{"formula": "the gas-phase dissociative ionization e⁻ + Si(nBu)Cl3 → SiCl3 + nBu⁺ (rearranged) + 2 e⁻", "xc": "PBE0-D3(BJ)//ωB97X-D3(BJ)", "remark": "not checked against measurements", "thermodynamic energy threshold E_thr at 0 K [eV]": 10.78}